Calculated properties

compound & space group & case & method & remark & result \\
\hline
CaZrCu2 & P4/mmm & - & r²SCAN & - & Néel point 45 K; mean-field transition temperature T$_{MF}$ 84 K; Weiss temperature 77 K; spin-wave velocity along the fastest direction 4.8 km s⁻¹ \\
monoclinic In$_{3}$AuCa$_{6}$ & No. 11 & Mössbauer hyperfine parameters of 197Au & r²SCAN & - & nuclear quadrupole splitting of Au 1.30 mm/s; EFG V$_{zz}$ (Au) 12.1 ×10²¹ V/m²; η$_{Q}$(Au) 0.23 \\
orthorhombic AuAg$_{3}$Sr & No. 63 & Mössbauer hyperfine parameters of 197Au & r²SCAN & - & nuclear quadrupole splitting of Au -2.83 mm/s; EFG V$_{zz}$ (Au) -26.6 ×10²¹ V/m²; η$_{Q}$(Au) 0.00 \\
Mg3(BO3)F3 & P63/m & holes & HSE06 with spin–orbit coupling & The holes are so heavy that they may hop rather than move in bands, which the calculation assumes & thermoelectric power (TEP) at 300 K with doping of 1e+18 per cubic centimetre 916 uV/K; thermoelectric power (TEP) at 300 K with doping of 1e+19 per cubic centimetre 718 uV/K; thermoelectric power (TEP) at 300 K with doping of 1e+20 per cubic centimetre 519 uV/K; thermoelectric power (TEP) at 300 K with doping of 1e+21 per cubic centimetre 319 uV/K \\
BiHgF5 & C2/c & - & r²SCAN & - & magnitude of the Hg quadrupole coupling constant 298 MHz; highest pure quadrupole resonance frequency of mercury 152 MHz \\
hexagonal SnIrSc & No. 194 & - & r²SCAN & - & EFG V$_{zz}$ (Ir) 35.2 ×10²¹ V/m²; η$_{Q}$(Ir) 0.00 \\
anti-K2NiF4-type Ca$_{4}$Sb$_{2}$O & - & - & HSE06 with spin–orbit coupling & - & intrinsic carrier concentration n$_{i}$ at T = 600 K 4.2e+13 cm⁻³ \\
baddeleyite (ZrO$_{2}$) & - & Sr-Cl pair (Sr$_{Zr}$–Cl$_{O}$) & HSE & Cl_O–Sr_Zr(+1) is lower with its parts further apart & metastable (0/+1) level relative to the valence band maximum 1.35 eV; metastable (0/+1) level's depth below the conduction band minimum 3.94 eV \\
Bi$_{2}$Te$_{3}$(0001)/K$_{2}$MgH$_{4}$(001) heterojunction & - & - & r²SCAN+rVV10 with HSE06 band edges & - & valence-band edge of Bi$_{2}$Te$_{3}$ above that of K$_{2}$MgH$_{4}$ -0.11 eV; conduction-band edge of Bi$_{2}$Te$_{3}$ above that of K$_{2}$MgH$_{4}$ -4.57 eV \\
hexagonal AlPt$_{2}$Pa & No. 194 & - & r²SCAN & - & lowest-energy plasmon 15.22 eV; hyperbolic bandwidth 0.00 eV \\
monoclinic CoTl$_{2}$Br$_{2}$F$_{2}$ & No. 12 & - & r²SCAN+U+rVV10 shifted to the HSE06 gap & - & direct absorption edge (α = 1 μm⁻¹) 4.25 eV; calculated energy difference ΔE (absorption onset minus band gap) 0.34 eV; direct absorption edge (α = 10 μm⁻¹) 4.85 eV; direct contribution to the absorption coefficient at 589 nm 0.00 per μm; ideal solar cell efficiency for a 0.5 μm thick absorber with direct absorption only 0.0 % \\
ZrIr$_{3}$(111)/SiC$_{2}$N$_{4}$(111) & - & - & r²SCAN+rVV10 & this method failed a lab check: work of separation & ideal work of separation 1.34 J m⁻² \\